We ran HSE06-D3(BJ)//r²SCAN+rVV10 on the etch step (*O)3SnF + HF(g) → (*O)2SnF2···*OH (HF adding across the Sn-O back bond; Sn in place of the reacting Si atom) on α-cristobalite SiO2(101) with 4.9 single silanols per nm² (1.63 nm² cell) and found that its calculated band gap of the thin slab before the reaction step, including surface states is 6.20 eV, its slab valence band maximum (VBM) including surface states, relative to vacuum, before reaction is -9.18 eV, its pre-reaction lowest unoccupied energy level of the slab with respect to vacuum is -2.97 eV, its calculated electronic band gap of the thin slab in the transition structure, with surface states included is 5.94 eV and its calculated E_gap (thin slab, incl. surface states, products adsorbed) is 6.09 eV.